Simulation summary

At the optB86b-vdW level, parallel bilayer WSi2N4, AbBcBbA BcCaCcB → AbBcBbA CaAbAaC sliding (at +4% biaxial strain, sites lettered from the bottom, anions in capitals) (remark: not checked against measurements; this method probably binds layers somewhat too strongly) shows an interlayer binding energy of 27.58 meV/Å², a sliding barrier of 16.63 meV per unit cell and a sliding barrier per area of 2.099 meV/Å².

According to r2SCAN molecular dynamics, the recoil ejection of HfF from the surface of reconstructed clean monoclinic HfO2(001) in which each replaced O then gave way to 2 F, at 0.9 per nm² (kick along the outward normal to the group HfF as a whole with ligands that it shared with its neighbours, which has 5 Hf-O and 1 F-Hf bonds to the surface and whose Hf lies 1.20 Å below the highest atom, 1.06 nm² cell at 0 K, one trajectory after a recoil of 18.98 eV, the departing fragment being the kicked atoms with any ligands that hung on them, less any that have broken away) has a greatest force pulling the departing fragment back of 6.32 eV/Å and a rise of the departing fragment at the greatest force of 0.92 Å.

At the RPBE ΔSCF on r2SCAN+rVV10 geometries level, an O atom (bonded to C, and to 2 Co of the surface) of intact adsorbed EtCOOH on bare (0001)-oriented cobalt surface (coverage 1.19 per nm²) (remark: not checked against measurements) shows a core-level O 1s binding-energy shift (relative to O bonded to C in gaseous EtCOOH, after adding the adsorbate-free surface's work function) of -0.60 eV.

At the LDA level, anatase TiO2 co-doped with 1 Bi on Ti and 1 F on O sites per 16 formula units (lowest arrangement found, stress-free, space group P1, the ideal anatase cell's axes a ≤ b, single domain at 0 K and fixed strain) (remark: the same calculation in r2SCAN+rVV10 missed its lab check; functionals give different space groups; the cell is polar, so this may be a frozen ferroelectric's response) shows a mean static permittivity of 53.9, a static permittivity along a of 43.6, a static permittivity along b of 90.5 and a static permittivity along c of 27.7.

At the HSE06 on r2SCAN geometries level, an O atom (bonded to 2 In and 2 Zn; 2.95 Å from the defect) at interstitial H (charge -1; as a hydroxyl; nearest metals Ga at 2.3 Å, Zn at 2.5 Å, Zn at 3.0 Å, In at 3.2 Å and Zn at 3.4 Å) in amorphous multicomponent oxide with In, Ga and Zn cations in a mole ratio of 1:3:2 (remark: such values missed their lab check; a learned potential made the glass; metals trap two of the electrons, and in HSE06 such forms are almost never as stable as charge +1) shows a quadrupole coupling C_Q of ¹⁷O of -1.74 MHz.

At the HSE06 (partly with r2SCAN force constants) + T-matrix and Boltzmann transport level, Se-site P (P_Se) in zinc-blende ZnSe in F-43m, No. 216 (charge -1, no free-carrier scattering, 1e20 defects/cm³) (remark: the same calculation in r2SCAN missed its lab check on dopants that give free carriers; the defect's scattering is probably a little low) shows a mean phonon-defect scattering rate from the force-constant change alone (0.5 THz) of 0.0013 ns⁻¹, a mean phonon-defect scattering rate from the force-constant change alone (1 THz) of 0.055 ns⁻¹, a mean phonon-defect scattering rate from the force-constant change alone (1.5 THz) of 1.4 ns⁻¹, a mean phonon-defect scattering rate from the force-constant change alone (2 THz) of 12 ns⁻¹ and a mean phonon-defect scattering rate from the force-constant change alone (3 THz) of 10 ns⁻¹.

According to one-shot HSE06 on r2SCAN+rVV10 orbitals and geometries, a free-standing (101) film of 6 cation layers cut from anatase (I41/amd) TiO2 (2×1 cell, bare, doped with 2 N for O and 1 O vacancy per 39 Å² cell, dopants in the second cation layer) (remark: not checked against measurements; the k-mesh can miss a band edge) has an ionisation energy (face near the dopants) of 7.66 eV and an ionisation energy (far face) of 7.74 eV.

At the optB88-vdW//rev-vdW-DF2 level, the reaction Ru(Me-amd)(CO)* → Ru(CO)* + Me-amd* on Ru(10-15) precovered with 11.8 O per nm² (1.35 nm² cell, Me-amd: N,N'-dimethylacetamidinate) (remark: the same calculation in rev-vdW-DF2 missed its lab check on clean surfaces' barriers; the saddle has no imaginary mode on a rigid slab; the search may have missed a lower arrangement of the layer; DFT didn't follow the whole path) shows an activation barrier from the adsorbed reactant of 1.34 eV.

According to HSE, Ti-site Ir (Ir_Ti) in rhombohedral BaTiO3 (remark: a charge may not be stable) has a zero phonon line (electron capture at charge 0) of 2.17 eV, a relaxation energy (electron capture at charge 0) of 0.88 eV, a mean phonon energy (electron capture at charge 0) of 75 meV, a lower bound on the Huang Rhys factor (electron capture at charge 0) of 11.7, a classical barrier to nonradiative capture (electron capture at charge 0) of 0.48 eV and an emission peak if radiative (electron capture at charge 0) of 1.30 eV.

According to LAK on r2SCAN geometries, an In atom (with a share of the trapped electrons; neighbours O at 2.07, 2.19 and 2.27 Å; nearest metal In at 3.05 Å; 4.07 Å from the defect) at interstitial H (charge -1; as a hydroxyl; nearest metals In at 2.6 Å, In at 2.7 Å, In at 2.8 Å, In at 2.8 Å and In at 2.9 Å) in non-crystalline In2O3 (remark: such values missed their lab check, which had only other elements; a learned potential made the glass; metals trap two of the electrons, and in HSE06 such forms are almost never as stable as charge +1; includes a lasting rearrangement of the glass) has a quadrupole coupling C_Q of ¹¹⁵In of -343 MHz and a field-gradient asymmetry η of 0.52.

According to r²SCAN, the 11 non-hydroxyl O atoms (those within 4 Å of the defect) at interstitial H (charge +1; as a hydroxyl; nearest metals In at 2.5 Å, In at 2.5 Å, In at 2.6 Å, In at 2.7 Å and In at 3.5 Å) in amorphous In-Zn oxide (In:Zn = 1:2) (remark: not checked against measurements; a learned potential made the glass; includes a lasting rearrangement of the glass; without the cell's charged background, about 0.2 eV higher per unit of positive charge) has a mean initial-state O 1s binding-energy shift (relative to the same atoms without the defect) of 0.08 eV.

At the RPBE//r2SCAN+rVV10 level, the reaction O-Si(NMe2)3* + H2O → O-Si(NMe2)2(OH)* + HNMe2 (co-reactant's ligand exchange; following O-H* + Si(NMe2)4 → O-Si(NMe2)3* + HNMe2; the grafted Si is bonded to one O of the surface) on α-cristobalite SiO2(101) with a single-silanol surface concentration of 4.9 × 10¹⁴ cm⁻² (1.63 nm² cell) (remark: r2SCAN+rVV10 missed its lab check on barriers) shows an activation barrier (from the adsorbed state) of 1.39 eV, a transition-state energy (relative to the separated reactants) of 1.06 eV and a reverse barrier (from the adsorbed products) of 1.79 eV.